Calculated properties

| Compound | Space group | Theory | Voigt–Reuss–Hill shear modulus [GPa] | VRH Young's modulus [GPa] |
|---|---|---|---|---|
| Ti$_{3}$PtAl$_{4}$ | Pm, No. 6 | PET-OMAD-S (machine-learned potential) | 58.32 | 151.3 |